DD-RSH-CAM run on Al4Sb3As [P-43m], Ni at the Al position (Ni_Al), chemically ordered alloy finished: nearest-neighbor Ni-As distance (charge state 0) = 2.49 angstrom, Ni dopant offset from the lattice site at q = 0 = 0.16 angstrom, nearest-neighbor Ni-As distance (charge state -1) = 2.50 angstrom, Ni dopant offset from the lattice site at q = -1 = 0.13 angstrom